Calculations on PbSnSr2O6 (P4mm, #99) with SevenNet-0 (machine-learned potential) (remark: without LO-TO splitting) yield a top zone-centre optical mode of 656 1/cm.
With MACE-MPA-0 (machine-learned potential), we obtain for cubic PbZrO3 (Pm-3m) (remark: without LO-TO splitting) a top zone-centre optical mode of 522 1/cm.
With GFN1-xTB (tight binding), we obtain for ordered In0.375Ga0.625P (P3m1, #156) (remark: without LO-TO splitting) a top zone-centre optical mode of 379 1/cm.
Calculations on RuTa2N3 (P3, #143) with MACE-MPA-0 (machine-learned potential) (remark: without LO-TO splitting) yield a top zone-centre optical mode of 495 1/cm.